Computed values

Formula & Case & Theory & Remark & Result \\
\hline
2H-MoS$_2$ (P63/mmc) containing 2.3×10²¹ cm⁻³ substitutional Sb_S defects (6.25% of S sites) & bulk layered compound, periodic impurities in the neutral charge state, lattice vectors from r2SCAN+rVV10 before doping, SOC off & HSE06 on r²SCAN+rVV10 geometries & not checked against measurements; its carriers just fill a band of the ordered array, and might be free in a random alloy & energy of the conduction valley at K relative to the band edge (undoped host) 0.002 eV \\
I-substituted 2H-MoS$_2$ (P63/mmc, 2.08% of S replaced, N_I = 7.7×10²⁰ cm⁻³) & bulk layered compound, periodic impurities in the neutral charge state, lattice vectors from r2SCAN+rVV10 before doping, SOC off & HSE06 on r²SCAN+rVV10 geometries & not checked against measurements; its carriers are neither clearly free nor bound & energy of the conduction valley at K relative to the band edge (undoped host) 0.001 eV; change on doping in the energy of the conduction valley at K relative to the band edge 0.126 eV \\